DFT results

| Compound | Space group | Case | Theory | Result |
|---|---|---|---|---|
| BAs | F-43m | under a constant hydrostatic pressure of 8 GPa, in tension along [100], other stresses relaxed, stress and strain counted from the hydrostatic state | RPBE | true stress σ at a tensile strain of 15% 37.2 GPa; true stress σ at a tensile strain of 17.5% 42.3 GPa; true stress σ at a tensile strain of 20% 46.8 GPa; true stress σ at a tensile strain of 22.5% 50.4 GPa; true stress σ at a tensile strain of 25% 53.0 GPa; true stress σ at a tensile strain of 27.5% 54.8 GPa |
| Ge | Fd-3m | ordered alloy with Be on 1 of 16 Ge sites, neutral Ge15Be cell of symmetry R3m, in tension along [111], other stresses relaxed | RPBE | true stress σ at a tensile strain of 15% 11.0 GPa; true stress σ at a tensile strain of 17.5% 11.8 GPa; true stress σ at a tensile strain of 20% 12.1 GPa; true stress σ at a tensile strain of 22.5% 12.0 GPa; true stress σ at a tensile strain of 25% 5.12 GPa |